Calculated properties

| crystal | case | theory | remark | adatom detachment energy (one atom, final state an isolated adatom) [eV] |
|---|---|---|---|---|
| 6-atom Bi cluster on the bare ZrN(100) surface | lowest form found, unreacted with the surface | DFT (PBEsol) | the same calculation in r2SCAN+rVV10 missed its lab check; the program warned about an electronic state; the flat form isn't level | -0.20 |